At the HISS level, Ge3 O8 Zr1 in P2 shows a cell volume per atom of 9.7 Å³ per atom. At the DFT (PBEsol) level, ZrCo3Ni3Si6 in Cmm2 shows a cell volume per atom of 11.9 Å³ per atom. At the DFT (r2SCAN) level, Hf2CoRh intermetallic in P4/mmm shows a cell volume per atom of 16.2 Å³ per atom. According to DFT (PBEsol), the titanium silicide Ti5Si in Cmmm (remark: doubtful: it relaxed to a cell whose proportions differ from the given one's by over 8%) has a cell volume per atom of 15.6 Å³ per atom. At the DFT (r2SCAN) level, Ag3 Au3 In4 Pd3 Sn2 in R3 shows a cell volume per atom of 20.1 Å³ per atom. At the PET-OMat-S (machine-learned potential) level, Hf3AuN in Pm-3m shows a cell volume per atom of 17.1 Å³ per atom. At the hybrid DFT (HSE06) level, H4 Hf1 Se2 Zr1 in Pm shows a cell volume per atom of 12.0 Å³ per atom. At the DFT (r2SCAN) level, pyrite-type PdN2 in Pa-3 shows a cell volume per atom of 10.5 Å³ per atom.